Calculations on KPd2O3 (R-3m, rhombohedral) with revTPSS (remark: doubtful) yield a harmonic mean of the directional hole effective masses of 1.026 mₑ.
Calculations on Ba2TiSnO6 (P4/mmm, tetragonal) (under uniaxial strain of -1% in the [001] direction) with r2SCAN (remark: doubtful) yield a harmonic mean of the directional hole effective masses of 1.158 mₑ.
With r2SCAN+rVV10, we obtain for ScGe2SbS5 (P3m1) a harmonic mean of the directional hole effective masses of 1.176 mₑ.
Calculations on CuAlBr4 (Cmmm, orthorhombic) with LDA (remark: doubtful) yield a harmonic mean of the directional hole effective masses of 1.083 mₑ.
Calculations on KScSn2O6 (Amm2, orthorhombic) (fixed KScTi2O6 cell) with r2SCAN yield a harmonic mean of the directional hole effective masses of 1.568 mₑ.
Calculations on GaAl5As6 (Pmm2, orthorhombic) (-3% equibiaxial strain in (001)) with PBE yield a harmonic mean of the directional hole effective masses of 0.325 mₑ, an E_strain of 15.17 meV atom⁻¹ and an average in-plane stress (tensile positive) of -3.543 GPa.
With PBEsol+U, we obtain for ZnAl2O4 spinel (Fd-3m, cubic) (+2.4% equibiaxial strain in (001)) a harmonic mean of the directional hole effective masses of 1.402 mₑ.
With LAK, we obtain for AuSbSSe (R3m, rhombohedral) a harmonic mean of the directional hole effective masses of 0.565 mₑ.